Computed values

tetragonal AlGa2BN4 (P-42m), neutral gallium vacancy defect, periodic cell with 32 atoms | HSE06 (remark: doubtful) | computed ε(lowest unoccupied) − ε(highest occupied): 1.045 eV
orthorhombic Pd3MgO6 (Cmmm), gold at the palladium position (6-fold site), 1 out of 12 | PBE0 | computed ε(lowest unoccupied) − ε(highest occupied): 1.630 eV | net magnetic moment of the simulation cell (spin only): 1 Bohr magnetons | maximum spin magnetic moment on a single atom: 0.347 Bohr magnetons